When the reaction Y-O + H2 → Y-H + H-O of one molecule with one Y-O bond in Y2O3 in the amorphous state (at the bond with the lowest transition state found) is calculated with r2SCAN on r2SCAN+rVV10 geometries (remark: barely checked against measurements; a learned potential made the glass; probably about 0.2 eV too low, to judge by coupled cluster on molecules; the search is unsure in glasses with a metal; the molecule may have easier ways to react; includes the molecule's move from another atom, where it may react more easily), the activation barrier (from the molecule's lowest state beside the bond) is 0.09 eV. When dissociation of adsorbed Al(C2H5)F into adsorbed AlF and C2H5 on the Al-terminated (110) surface of D0₂₃ ZrAl3 is calculated with r2SCAN+rVV10//rev-vdW-DF2 (remark: the same calculation in rev-vdW-DF2 missed its lab check; the top lies below the separated reactants or products), the activation barrier from the adsorbed reactant is 0.49 eV. When the reaction Cr(hfac)2* + F* + Hhfac(g) → Cr(hfac)3* + HF(g) at a top Cr atom (originally bonded to 5 F) on 5-fold site on the CrF3(01-12) surface (1.27 nm² cell) is calculated with RPBE//r2SCAN+rVV10 (remark: not checked against measurements; a state may be metastable; crowded by its periodic images; its electronic state is in doubt), the reaction energy of the ligand's uptake is 2.19 eV. When one S atom captured by the V monovacancy in VSi2 (vanadium disilicide) (P6222, #180) (S next to 6 Si and 1 V, including the vacancy's formation, S taken from S2 gas, removed V referred to the pure element) is calculated with PBEsol on rescaled r2SCAN geometries (remark: not checked against measurements), the solution energy (without zero-point energy) is 3.67 eV and the solution energy (with zero-point energy from r2SCAN) is 3.70 eV. We ran r2SCAN with semicore states on a Ga atom (bonded to 4 O at 1.79 to 1.91 Å) (the lower in coupling of 2 such) in non-crystalline In-Ga oxide of metal composition In:Ga = 1:5 (defect-free, quenched sample 3) (remark: such values missed their lab check; a learned potential made the glass) and found that its quadrupole coupling C_Q of ⁷¹Ga is -16.0 MHz. We ran rev-vdW-DF2//r2SCAN+rVV10 on the reaction PH3(g) → PH2* + H* (dissociative adsorption) at two neighbouring top atoms (bare C and bare C) on (111) surface of diamond covered with hydrogen except at the reaction site (0.88 nm² cell) (remark: not checked against measurements; a structure isn't fully relaxed; its electronic state is in doubt) and found that its adsorption energy before reaction (negative if bound) is -0.28 eV and its reaction energy (from the separated reactants to the product) is -3.46 eV. We ran binary-encounter-Bethe (BEB) theory on G0W0 levels//ωB97X-D3(BJ) on gaseous BMe (name: methylboron) (remark: not checked against measurements) and found that its electron-impact ionization rate coefficient (Maxwellian electrons, kT = 2 eV) is 2.8e-16 m³/s, its electron-impact ionization rate coefficient (Maxwellian electrons, kT = 3 eV) is 1.8e-15 m³/s, its electron-impact ionization rate coefficient (Maxwellian electrons, kT = 5 eV) is 9.5e-15 m³/s and its electron-impact ionization rate coefficient (Maxwellian electrons, kT = 10 eV) is 4.3e-14 m³/s. When a Ga atom (with a share of the trapped electrons; neighbours O at 1.87, 1.89 and 1.91 Å; nearest metal In at 2.67 Å; 1.78 Å from the defect) at an O vacancy (charge 0; the missing O was bonded to 1 In and 2 Ga; nearest metals In at 1.7 Å, Ga at 1.8 Å, Ga at 2.8 Å, Ga at 3.1 Å and In at 3.3 Å) in non-crystalline In-Ga oxide of metal composition In:Ga = 1:2 is calculated with HSE06 ΔSCF on r2SCAN geometries (remark: not checked against measurements; a learned potential made the glass; includes a lasting rearrangement of the glass), the core-level Ga 2p binding-energy shift (relative to its element's mean in the defect-free film) is -0.42 eV. When an In atom (bonded to 5 O; to 6 O without the defect; 2.87 Å from the defect) at interstitial H (charge +1; as a hydroxyl; nearest metals Ga at 2.3 Å, In at 2.5 Å, Ga at 2.8 Å, In at 2.9 Å and Zn at 3.0 Å) in amorphous phase of In-Ga-Zn-O with 5:1:3 cation stoichiometry is calculated with r2SCAN (remark: such values missed their lab check, which had only other elements; a learned potential made the glass; includes a lasting rearrangement of the glass), the quadrupole coupling C_Q of ¹¹⁵In is 240 MHz and the field-gradient asymmetry η is 0.55. We ran HSE06 on r2SCAN geometries on an In atom (bonded to 6 O and 1 H; to 6 O without the defect; 2.14 Å from the defect) at interstitial H (charge -1; as H on metal; nearest metals In at 1.8 Å, In at 1.9 Å, In at 2.1 Å, Zn at 3.1 Å and In at 3.4 Å) in non-crystalline In-Zn oxide of metal composition In:Zn = 5:1 (remark: such values missed their lab check, which had only other elements; a learned potential made the glass; the structure isn't a minimum in HSE06; usually not the lowest form at this charge) and found that its quadrupole coupling C_Q of ¹¹⁵In is 178 MHz. We ran PBE0-D3(BJ)/SMD//B3LYP-D4 on Si-Ge bond breaking by OH⁻(aq) in SiGe modeled as a SiF3-Ge(GeH3)3 cluster (3 further explicit waters, etchant at 1 mol/L, associative path) (remark: this method missed its lab check) and found that its Gibbs energy of the first intermediate relative to the separated reactants (adduct, 25 °C) is -60.1 kJ/mol, its Gibbs energy of the second transition state relative to the separated reactants (Si-Ge breaks, 25 °C) is -36.8 kJ/mol, its Gibbs energy of the second intermediate relative to the separated reactants (with the bond broken and a new group on the center, 25 °C) is -45.6 kJ/mol, its Gibbs energy of the third transition state relative to the separated reactants (Si-O forms, 25 °C) is -36.2 kJ/mol, its Gibbs energy of the third intermediate relative to the separated reactants (with the bond broken and a new group on the center, 25 °C) is -53.3 kJ/mol and its Gibbs energy of the fourth transition state relative to the separated reactants (H transfer, 25 °C) is -44.2 kJ/mol. When a vacant Si site near the SiO2/Si(001) interface (structural model 2) (2.7 Å into the Si from interface 1) is calculated with r2SCAN (remark: one site in one model; one charge is only metastable; includes a wider rearrangement of the stack; its rebonding leaves an atom further out short of a bond; the same calculation in HSE06 missed its lab check), the transition level above valence band of Si (+2/+1) is -0.51 eV. When Na incorporated on the Dy sublattice (NaDy) in Dy2O3 (dysprosium(III) oxide) (Ia-3, #206) (on the 8a site with 6 O neighbours at a mean 2.28 Å) is calculated with r2SCAN, the Bader charge of the Na atom (defect charge 0) is 0.87 e and the Bader charge of the Na atom (defect charge -2) is 0.88 e. We ran DD-RSH-CAM on Re incorporated on the Zn sublattice (ReZn) in ordered Mg0.25Zn0.75Se (P-43m, #215) (an ordered alloy) and found that its distance from the Re atom to its nearest neighbour, Se (charge 0) is 2.56 Å and its displacement of the Re atom from the lattice site (charge 0) is 0.07 Å. We ran PW6B95-D3(BJ)//ωB97X-D3(BJ) on the pre-reaction complex of the gas-phase oxidative addition Mo(CO)5 + H2S → MoH(SH)(CO)5 (singlet) (remark: not checked against measurements) and found that its enthalpy at 298 K relative to the separated reactants is -95.0 kJ/mol. When a Zn atom (bonded to 4 O; 3.74 Å from the defect) at an O vacancy with one H 2.3 Å away (charge -1; as H on metal; the missing O was bonded to 1 In and 3 Zn; the metals nearest to the vacant site are In at 1.9 Å, Zn at 2.0 Å, Zn at 2.2 Å, Zn at 2.2 Å and In at 3.0 Å) in non-crystalline In-Zn oxide of metal composition In:Zn = 1:1 is calculated with LAK on r2SCAN geometries (remark: such values missed their lab check; a learned potential made the glass; it may ionize in a larger cell; metals trap two of the electrons, and in HSE06 such forms are almost never as stable as charge +1), the quadrupole coupling C_Q of ⁶⁷Zn is -22.4 MHz.